DFT results

Q: What does r2SCAN give for Ba2Au3Sn4Bi (space group P-4m2)?
A: The calculated band-gap energy (incl. SOC) is 0.00 eV.

Q: What does r2SCAN give for LaHf4N6 (space group Cmcm)?
A: The calculated band-gap energy (incl. SOC) is 0.00 eV.

Q: What does HSE06 give for GePt5Sn (space group P4/mmm)?
A: The calculated band-gap energy (incl. SOC) is 0.00 eV.

Task: estimate the r2SCAN result for Al4Pd5Ta (space group P4/mmm).
Answer: calculated band-gap energy (incl. SOC) 0.00 eV

Task: estimate the HSE06 result for Cu3SbSe4 (space group I-42m).
Answer: calculated band-gap energy (incl. SOC) 0.00 eV
When it is measured, the band gap is 0.31 eV (298 K).

Q: What does r2SCAN give for IrNiTi (space group P63/mmc)?
A: The calculated band-gap energy (incl. SOC) is 0.00 eV.

Task: estimate the r2SCAN result for GeHf3P2 (space group Immm).
Answer: calculated band-gap energy (incl. SOC) 0.00 eV

Task: estimate the r2SCAN result for AgPt3Y4 (space group Pm).
Answer: calculated band-gap energy (incl. SOC) 0.00 eV

Task: estimate the r2SCAN result for CaCe2RhPt2Pb3 (space group Amm2).
Answer: calculated band-gap energy (incl. SOC) 0.00 eV

Task: estimate the r2SCAN result for Au3Sn4Sr2Zn (space group P-4m2).
Answer: calculated band-gap energy (incl. SOC) 0.00 eV

Q: What does r2SCAN give for Bi2CaO8Os (space group P2/m)?
A: The calculated band-gap energy (incl. SOC) is 0.00 eV.

Task: estimate the r2SCAN result for Ir6TaTi5 (space group Immm).
Answer: calculated band-gap energy (incl. SOC) 0.00 eV

Q: What does r2SCAN give for Ir2MoSi3 (space group Pmc21)?
A: The calculated band-gap energy (incl. SOC) is 0.00 eV.

Q: What does r²SCAN+U give for BaBiFeLaO6 (space group Cm)?
A: The calculated band-gap energy (incl. SOC) is 0.00 eV.

Task: estimate the r2SCAN result for Ge3Rh4SnSr2 (space group P-4m2).
Answer: calculated band-gap energy (incl. SOC) 0.00 eV

Q: What does r2SCAN give for ScRhIrSi2 (space group I-4m2)?
A: The calculated band-gap energy (incl. SOC) is 0.00 eV.